Simulation summary

orthorhombic Y$_6$Pd$_5$Ga (Cmmm)
functional: r2SCAN
resistivity times mean free path along worst axis: 17.3 ×10⁻¹⁶ Ω m²

monoclinic Zr$_8$N$_7$ (C2/m)
functional: r2SCAN
resistivity times mean free path along worst axis: 21.1 ×10⁻¹⁶ Ω m²

V4GeSiC2 (P-6m2)
functional: r2SCAN
resistivity times mean free path along worst axis: 14.7 ×10⁻¹⁶ Ω m²

orthorhombic HfNiSi (Pnma)
functional: r2SCAN
resistivity times mean free path along worst axis: 140 ×10⁻¹⁶ Ω m²

monoclinic Cu$_3$S$_2$ (Cm)
functional: r2SCAN
resistivity times mean free path along worst axis: 29.3 ×10⁻¹⁶ Ω m²

tetragonal Ho$_4$NiB$_{14}$ (P4/mnc)
functional: r2SCAN
resistivity times mean free path along worst axis: 48.2 ×10⁻¹⁶ Ω m²

orthorhombic SrPdAg (Cmcm)
functional: r2SCAN
resistivity times mean free path along worst axis: 24.5 ×10⁻¹⁶ Ω m²

Ti2CrPt2CuAl2 (P-4m2)
functional: r2SCAN
resistivity times mean free path along worst axis: 52.4 ×10⁻¹⁶ Ω m²

orthorhombic Ca$_5$Mg (Cmmm)
functional: r2SCAN
resistivity times mean free path along worst axis: 19.3 ×10⁻¹⁶ Ω m²

ScMgAu6 (C2/m)
functional: r2SCAN
resistivity times mean free path along worst axis: 14.9 ×10⁻¹⁶ Ω m²

Zr2Ta3Mo (R-3m)
functional: r2SCAN
resistivity times mean free path along worst axis: 12.1 ×10⁻¹⁶ Ω m²

L10 PdPt (P4/mmm)
functional: r2SCAN
resistivity times mean free path along worst axis: 4.90 ×10⁻¹⁶ Ω m²
spin polarisation of current: -5 %